formula	space group	case	theory	result
Si₂Te₃	-	isolated sheet	DFT-r2SCAN	a-axis length 6.804 angstrom; thickness between the outermost atoms 3.634 angstrom
rutile GeO2	P42/mnm	Se substituting for O, 1 in 32	DFT-HSE06	a-axis length 4.490 angstrom; c 2.880 angstrom; average nearest-neighbor distance at the 3-coordinate dopant site 2.234 angstrom; relative variation of the volume per atom 4.370 %
Zr2CoNi	P21/m	Al substituting for Co, 12.5% Al	DFT-r2SCAN	a-axis length 5.219 angstrom; lattice parameter b 4.060 angstrom; c 6.502 angstrom; average nearest-neighbor distance at the 9-coordinate dopant site 2.760 angstrom; relative variation of the volume per atom 1.545 %
chalcopyrite AgAlTe₂	-	point defect Mo_{Al}, on 1 of 8 sublattice sites	DFT-HSE06	a-axis length 6.379 angstrom; c 12.15 angstrom; average nearest-neighbor distance at the 4-coordinate dopant site 2.641 angstrom; relative variation of the volume per atom 0.210 %
Sr₃Ag₈Sn	Cm	-	DFT-r2SCAN	a-axis length 9.943 angstrom; lattice parameter b 5.741 angstrom; c 10.17 angstrom
Ti₃Ag₃S₈	R-3m	point defect Nb_{Ti}, on 1 of 6 sublattice sites	DFT-r2SCAN	a-axis length 7.198 angstrom; c 18.98 angstrom; average nearest-neighbor distance at the 6-coordinate dopant site 2.466 angstrom; relative variation of the volume per atom 0.748 %
Y₂PSe	Cmcm	-	DFT-r2SCAN	a-axis length 4.002 angstrom; lattice parameter b 6.924 angstrom; c 13.67 angstrom; ρ_calc 5.047 g cm⁻³; mean NN distance 2.821 angstrom; mean separation ⟨d⟩ between selenium and its 6 closest neighbors 2.986 angstrom
SrMg₅Y₄	P4/mmm	point defect La_{Y} (next to 8 Mg and 6 Y), on 1 of 16 sublattice sites	DFT-r2SCAN	a-axis length 3.880 angstrom; c 19.63 angstrom; average nearest-neighbor distance at the 14-coordinate dopant site 3.583 angstrom; relative variation of the volume per atom 0.614 %